We ran r²SCAN+rVV10 on a substrate-free ZrO₂ film with a thickness of 8 cation layers, cut parallel to the (011) plane of the polar Pca21 crystal (polar axis c, with 1 HCl taken up on each face per 38 Å² cell) (remark: not checked against measurements; it may have no barrier to the lower form; only metastable) and found that its d_7,8 (cation layers numbered from the P+ surface) is 1.588 Å.
When a substrate-free Hf₀.₅Zr₀.₅O₂ film 8 cation layers thick, cut parallel to the (011) plane of the non-polar Pbcn crystal (indexed on a 4.9 × 5.7 × 5.2 Å cell, Hf and Zr in alternate planes, bare) is calculated with r²SCAN+rVV10 (remark: not checked against measurements), the cation sublattice layer spacing L7–L8 (L1 at the face with the higher vacuum level E_vac) is 1.553 Å.
We ran r²SCAN+rVV10 on a substrate-free HfO₂ film with a thickness of 8 cation layers, cut parallel to the (101) plane of the polar Pca21 crystal (polar axis c, with 2 H2O taken up on each face and 1 × (H⁺ taken off on the positive face and H⁺ added on the negative face) per 36 Å² cell) (remark: not checked against measurements) and found that its d_7,8 (cation layers numbered from the P+ surface) is 1.767 Å.